First-principles data

## orthorhombic MoTa in Imma
PBEsol results
remark: without LO-TO splitting
maximum zone-center phonon frequency (no LO-TO splitting): 252 cm^-1